DFT results

Formula  System  Theory  Remark  Gibbs energy rise at 25 °C (between the two points that set ωB97M-V's barrier) [kJ/mol]
hydrolysis of the Si–Ge bond in the SiGe cluster model SiH2(OH)-Ge(SiH3)3 by H2O in aqueous solution  in neat water with 3 additional explicit waters, associative route  B3LYP-D4/C-PCM  this method missed its lab check; ωB97M-V's barriers for Ge and SiGe are far above those from measured etch rates  69.2
wet-chemical oxidation of the In-As bond in InAs (In(OH)2(H2O)-AsH2 cluster) by aqueous H2O2 containing H3O⁺  stepwise oxidation by 1 molar preassociated etchant with 3 added explicit waters  B3LYP-D4/C-PCM  this method missed its lab check; B3LYP-D4 and ωB97M-V disagree, so the saddle may be misplaced; the metal has fewer neighbors than in many solids, so may react far more easily than its film; the metal may hold too few waters; ωB97M-V's barriers on metals are below measured ones  89.1
the aqueous oxidation of the Si-C bond of Si(OH)3-CH3 (a cluster model of a low-k organosilicate) by H2O2  3 further explicit waters, etchant at 1 mol/L, multistep oxidation  B3LYP-D4/C-PCM  this method missed its lab check  158.1
wet-etch step in which aqueous HF2⁻ breaks the Si-O bond of the SiO2 cluster model Si(OSiH3)(OH)F-OSiH3  3 added explicit waters, c(etchant) = 1 mol/L, along the associative path  B3LYP-D4/C-PCM  this method missed its lab check  53.2
aqueous cleavage of the Si-H bond of Si(OSiH3)(SiH3)(OH)-H (a cluster model of silicon with oxygen) by HF  3 added explicit waters, c(etchant) = 1 mol/L, along the associative path  B3LYP-D4/C-PCM  this method missed its lab check  82.1
the aqueous cleavage of the Si-N bond of Si(CH3)(NH2)2-NHSiH3 (a cluster model of SiCN) by F⁻  3 further explicit waters, etchant at 1 mol/L, associative path  B3LYP-D4/C-PCM  this method missed its lab check; ωB97M-V's Si-N barriers are far below those from measured etch rates  101.4
aqueous cleavage of the Si-Cl bond of Si(OSiH3)3-Cl (a cluster model of SiO2 with leftover Cl) by water  direct mechanism in pure water, no adduct, 3 extra explicit H2O  B3LYP-D4/C-PCM  this method missed its lab check  53.6
aqueous-phase scission of the yttrium–oxygen bond in YF2(H2O)-OY(OH)2(H2O) (a molecular model for Y2O3) by H2O2 (whose oxygen–oxygen bond stays intact)  microsolvated by 3 extra waters, 1 mol/L etchant, metal binds the entering ligand first  B3LYP-D4/C-PCM  this method missed its lab check; the metal has fewer neighbors than in many solids, so may react far more easily than its film; the metal may hold too few waters; ωB97M-V's barriers on metals are below measured ones; forms with a further bridge, which can be much lower, were left out  34.6
Si-O cleavage by aqueous HO2⁻ (O-O bond preserved) in a Si(OH)F2-OSiH3 cluster representing SiO2  3 added explicit waters, c(etchant) = 1 mol/L, along the associative path  B3LYP-D4/C-PCM  this method missed its lab check  79.9
aqueous cleavage of the Si-O bond of SiF2-O in the ring SiF2O(SiH2O) (a cluster model of strained SiO2) by F⁻  3 added explicit waters, c(etchant) = 1 mol/L, along the associative path  B3LYP-D4/C-PCM  this method missed its lab check; rough, as its top isn't a saddle  37.6
In-P bond breaking by HF(aq) in InP modeled as an InCl2(H2O)-PH2 cluster  microsolvated by 3 extra waters, 1 mol/L etchant, metal binds the entering ligand first  B3LYP-D4/C-PCM  this method missed its lab check; the metal has fewer neighbors than in many solids, so may react far more easily than its film; the metal may hold too few waters; ωB97M-V's barriers on metals are below measured ones  51.2
the aqueous cleavage of the Ge-Ge bond of Ge(OH)3-GeH3 (a cluster model of germanium) by F⁻  3 further explicit waters, etchant at 1 mol/L, associative path  B3LYP-D4/C-PCM  this method missed its lab check; ωB97M-V's barriers for Ge and SiGe are far above those from measured etch rates  144.1
the aqueous cleavage of the Si-O bond of Si(OSiH3)(CH3)2-OSiH3 (a cluster model of a low-k organosilicate) by HF with H3O⁺  3 further explicit waters, etchant at 1 mol/L, its parts already together, direct path with no adduct  B3LYP-D4/C-PCM  this method missed its lab check  91.6
aqueous oxidation of the Ge-H bond of GeH(GeH3)2-H (a cluster model of germanium) by peracetic acid with HF  concerted oxidation pathway, 3 extra explicit waters, 1 mol L⁻¹ pre-associated etchant  B3LYP-D4/C-PCM  this method missed its lab check; B3LYP-D4 and ωB97M-V disagree, so the saddle may be misplaced; ωB97M-V's barriers for Ge and SiGe are far above those from measured etch rates  84.0
Zr–N bond scission in ZrF3-NHZr(OH)3 (oxidized Zr nitride surface cluster) by aqueous HF in the presence of H3O⁺  microsolvated by 3 additional H2O, c(preassociated etchant) = 1 mol/L, entering ligand first adds to the metal center  B3LYP-D4/C-PCM  this method missed its lab check; the metal has fewer neighbors than in many solids, so may react far more easily than its film; the metal may hold too few waters; ωB97M-V's barriers on metals are below measured ones; forms with a further bridge, which can be much lower, were left out  55.4
aqueous-phase scission of the silicon–oxygen bond in Si(OH)F2-OSiH3 (a molecular model for SiO2) by H2O2 (whose oxygen–oxygen bond stays intact)  3 added explicit waters, c(etchant) = 1 mol/L, along the associative path  B3LYP-D4/C-PCM  this method missed its lab check  68.4
reaction in which H2O2 in water oxidizes the gallium–phosphorus bond of the GaP model cluster Ga(OH)2(H2O)-PH2  3 additional explicit water molecules, 1 M etchant, stepwise oxidation  B3LYP-D4/C-PCM  this method missed its lab check; the metal has fewer neighbors than in many solids, so may react far more easily than its film; the metal may hold too few waters; ωB97M-V's barriers on metals are below measured ones  93.6
B-O bond-breaking reaction in wet etching of borosilicate glass (modeled as a B(OH)2-OSi(OH)3 cluster) by aqueous NH2O⁻  3 added explicit waters, c(etchant) = 1 mol/L, along the associative path  B3LYP-D4/C-PCM  this method missed its lab check  43.1
aqueous cleavage of the Si-O bond of Si(CH2NH2)(OH)2-OSiH3 (a cluster model of a low-k film or a silane's monolayer) by HF2⁻  3 added explicit waters, c(etchant) = 1 mol/L, along the associative path  B3LYP-D4/C-PCM  this method missed its lab check  37.7
Ge-O bond breaking by HF(aq) in GeO2 modeled as a GeCl2(OH)-OGeH3 cluster  3 added explicit waters, c(etchant) = 1 mol/L, along the associative path  B3LYP-D4/C-PCM  this method missed its lab check; the vibrations don't confirm a saddle  43.2
N(CH3)4⁺-assisted Si–O cleavage by aqueous OH⁻ in the Si(OSiH3)2(OH)-OSiH3 model of SiO2  associative mechanism, 3 additional explicit waters, preformed etchant complex at 1 mol/L  B3LYP-D4/C-PCM  this method missed its lab check  81.8
Si–Si bond scission by OH⁻ in water for the silicon model cluster SiH2(OH)–SiH2SiH3  3 added explicit waters, c(etchant) = 1 mol/L, along the associative path  B3LYP-D4/C-PCM  this method missed its lab check  58.9
aqueous cleavage of the Si-O bond of Si(C2H5)(OH)2-OSiH3 (a cluster model of a low-k film or a silane's monolayer) by H3PO4  3 added explicit waters, c(etchant) = 1 mol/L, along the associative path  B3LYP-D4/C-PCM  this method missed its lab check  80.4
Ge–Ge oxidation by H2SO5(aq) in the GeH2(GeH3)-GeH3 cluster model of Ge  concerted oxidation pathway, 3 extra explicit waters, 1 mol L⁻¹ pre-associated etchant  B3LYP-D4/C-PCM  this method missed its lab check; B3LYP-D4 and ωB97M-V disagree, so the saddle may be misplaced; ωB97M-V's barriers for Ge and SiGe are far above those from measured etch rates  112.7
wet-etch step in which aqueous OH⁻ breaks the Si-O bond of the SiO2 cluster model Si(OH)3-OSi(OH)F2  3 added explicit waters, c(etchant) = 1 mol/L, along the associative path  B3LYP-D4/C-PCM  this method missed its lab check  78.5
Ge–H bond oxidation in GeH3-H by aqueous H2O2  oxidation by a one-step mechanism, 1 mol dm⁻³ etchant, 3 explicit water molecules added  B3LYP-D4/C-PCM  this method missed its lab check; B3LYP-D4 and ωB97M-V disagree, so the saddle may be misplaced; ωB97M-V's barriers for Ge and SiGe are far above those from measured etch rates  120.4
Ge–O bond breaking by HF(aq) in the oxide of SiGe modeled as a GeF3-OSiH3 cluster  3 added explicit waters, c(etchant) = 1 mol/L, along the associative path  B3LYP-D4/C-PCM  this method missed its lab check  40.7
aqueous oxidation of the Si-B bond of SiH2(OH)-BH3⁻ (a cluster model of boron-doped silicon) by HO2⁻  oxidation by a one-step mechanism, 1 mol dm⁻³ etchant, 3 explicit water molecules added  B3LYP-D4/C-PCM  this method missed its lab check; continuum solvation is poor at so high a charge  84.7
Si(GeH3)2F-H + H2O (aqueous Si-H cleavage, SiGe cluster model)  in neat water with 3 additional explicit waters, associative route  B3LYP-D4/C-PCM  this method missed its lab check  85.7
the aqueous cleavage of the Si-O bond of Si(OH)3-OGa(OH)2(H2O) (a cluster model of a silicate of Ga) by F⁻  3 further explicit waters, etchant at 1 mol/L, associative path  B3LYP-D4/C-PCM  this method missed its lab check; a lower path may exist; the metal has fewer neighbors than in many solids, so may react far more easily than its film; the metal may hold too few waters; forms with a further bridge, which can be much lower, were left out  83.1
hydrolytic Si–N scission by liquid H2O in a Si(NH2)3-NHSi(OH)3 cluster representing silicon nitride  in neat water with 3 additional explicit waters, associative route  B3LYP-D4/C-PCM  this method missed its lab check; probably overstates the barrier, as another protonated group would leave first; ωB97M-V's Si-N barriers are far below those from measured etch rates  60.3
Ge–Ge oxidation by H2O2(aq) in the GeH(OH)2-GeH3 cluster model of Ge  3 additional explicit water molecules, 1 M etchant, stepwise oxidation  B3LYP-D4/C-PCM  this method missed its lab check; a lower path may exist; ωB97M-V's barriers for Ge and SiGe are far above those from measured etch rates  124.9